DFT results

Calculations on In₇P₂As₂Sb₃ [R3m] (uniaxial [0001] strain of +2.4%, laterally clamped) with hybrid DFT (HSE06) yield an elastic strain energy of 5.418 meV per atom and a uniaxial normal stress (compression negative) of 2.245 GPa.

With optPBE-vdW, we obtain for beta-beryllium oxide (ε_biax = +4.5% in the (110) plane, all other strains zero) an elastic strain energy of 42.75 meV per atom and a mean in-plane stress (negative in compression) of 19.36 GPa.

Calculations on zinc sulfide [R3m] (+1.5% equibiaxial strain in (0001)) with Stillinger-Weber (force field) yield an elastic strain energy of 2.545 meV per atom and a mean in-plane stress (negative in compression) of 1.374 GPa.

With DFT (PBEsol), we obtain for Hg4Se3S [Amm2] (-4.5% uniaxial strain along [010]) an elastic strain energy of 6.711 meV per atom and a uniaxial normal stress (compression negative) of -1.506 GPa.

Calculations on D022 vanadium trialuminide (under +2.25% shear between [100] and [001]) with PET-OMat-S (machine-learned potential) yield an elastic strain energy of 2.203 meV per atom and a shear stress τ of 2.136 GPa.

With DFT (r2SCAN), we obtain for ordered Hf₀.₅Ti₀.₅SnC₂ [P3m1] (ε_biax = -3% in the (11-20) plane, all other strains zero) an elastic strain energy of 31.42 meV per atom and a mean in-plane stress (negative in compression) of -11.54 GPa.

With rigid-ion Morse (force field), we obtain for MgZn₂O₃ [P3m1] (+4.5% equibiaxial strain in (0001)) an elastic strain energy of 33.74 meV per atom and a mean in-plane stress (negative in compression) of 9.741 GPa.

With AM05, we obtain for CsBrF₂ [R-3m] (+0.75% equibiaxial strain in (0001)) an elastic strain energy of -0.141 meV per atom and a mean in-plane stress (negative in compression) of 0.119 GPa.

With GFN1-xTB (tight binding), we obtain for BeCu₂BrCl₃ [Cm] (-0.8% equibiaxial strain in (010)) an elastic strain energy of 0.446 meV per atom and a mean in-plane stress (negative in compression) of -0.401 GPa.

Calculations on PbSnSSe [P2/m] (uniaxial [100] strain of -1.5%) with PET-OMat-S (machine-learned potential) yield an elastic strain energy of 0.827 meV per atom and a uniaxial normal stress (compression negative) of -0.634 GPa.

With DFT (LDA), we obtain for CsVOBrCl₃ [P1] (-2% equibiaxial strain in (100)) an elastic strain energy of 1.506 meV per atom and a mean in-plane stress (negative in compression) of -0.515 GPa.

Calculations on Bi4Se3O4 [Amm2] (-3.6% biaxial strain in the (010) plane, other dimensions held) with DFT (PBEsol) yield an elastic strain energy of 30.43 meV per atom and a mean in-plane stress (negative in compression) of -7.631 GPa.

Calculations on NaZnSeH [R-3m] (+0.75% biaxial strain in the (11-20) plane) with DFT (PBEsol) yield an elastic strain energy of 0.411 meV per atom and a mean in-plane stress (negative in compression) of 0.484 GPa.

With PET-MAD-S 1.6+D3(BJ) (machine-learned potential), we obtain for SiAsS [P-1] (uniaxial [100] strain of +2.4%) an elastic strain energy of 1.204 meV per atom and a uniaxial normal stress (compression negative) of 0.723 GPa.

Calculations on Ag2GaBSSe3 [P1] (-1% biaxial strain in the (001) plane) with MACE-MPA-0 (machine-learned potential) yield an elastic strain energy of 0.736 meV per atom and a mean in-plane stress (negative in compression) of -0.541 GPa.

With CHGNet 0.3.0 (machine-learned potential), we obtain for AlBP₂ [R3m] (under +1.2% shear between [1-100] and [0001]) an elastic strain energy of 0.215 meV per atom and a shear stress τ of 0.291 GPa.